DFT results

Task: estimate the scalar-relativistic r2SCAN result for an isolated pair of neutral Co and La atoms (lowest electronic state found).
Answer: HOMO level at 1.3 Å separation -3.21 eV, HOMO level at 1.4 Å separation -3.21 eV, HOMO level at 1.5 Å separation -3.22 eV, HOMO level at 1.6 Å separation -3.26 eV, HOMO level at 1.8 Å separation -3.39 eV and HOMO level at 2 Å separation -3.57 eV

Q: What does r2SCAN meta-GGA give for $\mathrm{Nb_{Ge}}$ in zinc-blende Ge$_{0.5}$Si$_{0.5}$ (ordered model, q = +1, Nb relaxed off-site)?
A: The smallest eigenvalue of the on-site force-constant matrix of Nb is 6.6 eV/Å², the on-site IFC of Nb (intermediate axis) is 17.4 eV/Å² and the largest eigenvalue of the on-site force-constant matrix of Nb is 17.4 eV/Å².